First-principles data

La$_4$CoIr$_3$Ge$_4$ (I-42m) by r²SCAN → density of states within about 0.4 eV of the Fermi level 0.474 states/eV per atom, spin polarisation near the Fermi level 9.44 %, highest zone-centre vibration of the computed cell 227.9 cm⁻¹, largest spin moment on one atom 1.285 μB, energy of mixing from LaCoGe and LaIrGe in the P4/nmm structure -4.710 meV/atom
Ca$_2$Mg$_2$AgAu$_3$Zn$_2$ (C2) by BEEF-vdW → density of states within about 0.4 eV of the Fermi level 0.447 states/eV per atom, energy of mixing from CaMgAu2Zn and CaMgAg2Zn in the I-4m2 structure -1.469 meV/atom
GaAl$_7$N$_4$Sb$_4$ (R3m) by r2SCAN+D3(BJ)-ATM → density of states within about 0.4 eV of the Fermi level 0.266 states/eV per atom
TaTiHf$_2$Nb$_2$Si$_4$ (P2/m) by LDA → density of states within about 0.4 eV of the Fermi level 0.421 states/eV per atom
Ta$_2$WZn (P4/mmm) by HSE06 → density of states within about 0.4 eV of the Fermi level 0.330 states/eV per atom, highest zone-centre vibration of the computed cell 219.8 cm⁻¹
AlIn$_3$AsBi$_3$ (Pmm2) by N12 → density of states within about 0.4 eV of the Fermi level 0.117 states/eV per atom, energy of mixing from Al4AsBi3 and In4AsBi3 in the Pmm2 structure 9.965 meV/atom
Zr3Hf3Ge2Si (P-62m) by rMS-RPBEl → density of states within about 0.4 eV of the Fermi level 0.611 states/eV per atom
La$_3$SbBiAs (C2/c), at 2 GPa by GAM → density of states within about 0.4 eV of the Fermi level 0.336 states/eV per atom
SrCaSb$_4$ (P-1), +0.5% biaxial strain in the (001) plane by r²SCAN (remark: doubtful) → density of states within about 0.4 eV of the Fermi level 0.262 states/eV per atom
Ag$_4$AuSn (C2) by HSE06 → density of states within about 0.4 eV of the Fermi level 0.227 states/eV per atom
Zr$_2$NbVW$_2$ (C2/m) by HSE06 → density of states within about 0.4 eV of the Fermi level 0.947 states/eV per atom, highest zone-centre vibration of the computed cell 300.4 cm⁻¹, energy of mixing from ZrNbW and ZrVW in the Imma structure 4.709 meV/atom
ZrTaC$_2$ (P4mm), on the lattice of TiTaC2 by BEEF-vdW → density of states within about 0.4 eV of the Fermi level 0.256 states/eV per atom
Hf$_2$ZrTi$_3$N$_6$ (C2/m), at 6 GPa by r²SCAN → density of states within about 0.4 eV of the Fermi level 0.374 states/eV per atom
alpha-Sn (Fd-3m) by SCAN → density of states within about 0.4 eV of the Fermi level 0.089 states/eV per atom
GaB2N2P (P3m1) by vdW-DF3-opt2 → density of states within about 0.4 eV of the Fermi level 0.108 states/eV per atom
TaNbN$_2$ (Fmmm) by PBEsol → density of states within about 0.4 eV of the Fermi level 0.674 states/eV per atom, shear modulus (Hill average) 75.13 GPa, Young's modulus (Hill average) 207.0 GPa, highest zone-centre vibration of the computed cell 677.2 cm⁻¹, Poisson's ratio (Hill average) 0.378, longitudinal speed of sound in a polycrystal 6.170 km/s
ZrSc$_7$Sb$_4$ (I-42m) by WC → density of states within about 0.4 eV of the Fermi level 0.875 states/eV per atom
Rb$_2$AuBr$_3$Cl (Amm2) by HISS → density of states within about 0.4 eV of the Fermi level 0.322 states/eV per atom
TaSnS$_2$Se$_2$ (C2/m) by rVV10 → density of states within about 0.4 eV of the Fermi level 0.355 states/eV per atom
TaNiCo$_2$Cu$_2$ (Imm2) by TM → density of states within about 0.4 eV of the Fermi level 0.836 states/eV per atom, spin polarisation near the Fermi level -27.18 %, largest spin moment on one atom 0.965 μB
Ir$_6$Zn$_3$ZrAl$_2$ (Immm), +1.5% biaxial strain in the (100) plane, other dimensions held by HISS → density of states within about 0.4 eV of the Fermi level 0.165 states/eV per atom, energy relative to the unstrained cell 10.97 meV/atom, mean in-plane stress, positive in tension 8.079 GPa
ZrNiSi (Pnma), on the lattice of ZrPtSi by PBEsol → density of states within about 0.4 eV of the Fermi level 0.530 states/eV per atom
Hf4Ge3C (Pm-3m) by r²SCAN → density of states within about 0.4 eV of the Fermi level 0.195 states/eV per atom
TaVSn$_2$ (Imm2) by r²SCAN → density of states within about 0.4 eV of the Fermi level 0.617 states/eV per atom, highest zone-centre vibration of the computed cell 285.4 cm⁻¹, energy of mixing from VSn and TaSn in the P6/mmm structure 20.81 meV/atom
Ni$_2$CuAl (Fmmm) by HSE06 → density of states within about 0.4 eV of the Fermi level 0.234 states/eV per atom
Rh3Pt3Au2Zn4 (I4/mmm), -1.6% uniaxial strain along [001] by r2SCAN-L → density of states within about 0.4 eV of the Fermi level 0.672 states/eV per atom
ScTiP (P4/nmm) by r²SCAN → density of states within about 0.4 eV of the Fermi level 0.744 states/eV per atom
In2SbN (P-4m2) by vdW-DF-cx → density of states within about 0.4 eV of the Fermi level 0.465 states/eV per atom
Ba2Sr2InGa3Al4 (I4mm) by HSE06 → density of states within about 0.4 eV of the Fermi level 0.237 states/eV per atom, energy of mixing from BaSrGa2Al2 and BaSrIn2Al2 in the P4mm structure 4.468 meV/atom
InCu$_2$Ga$_3$O$_6$ (C2/m) by r2SCAN+D3(BJ)-ATM → density of states within about 0.4 eV of the Fermi level 0.087 states/eV per atom
SrNi$_2$Zn$_2$ (Fmmm) by r2SCAN+rVV10 → density of states within about 0.4 eV of the Fermi level 0.490 states/eV per atom
MnIn2 (P4/mmm) by HSE03 → density of states within about 0.4 eV of the Fermi level 0.401 states/eV per atom, spin polarisation near the Fermi level -15.26 %, highest zone-centre vibration of the computed cell 205.7 cm⁻¹, largest spin moment on one atom 4.227 μB